crystal; symmetry; theory; energy of formation [eV/atom]
HfCu4Zn; F-43m; revTPSS; -0.16
TaNb2Au6Pb3; Cmmm; HSE06; 0.03
CaHg2Cd2S5; Imm2; r2SCAN-L; -0.78
Cs3Au2Br; Immm; LDA; -0.76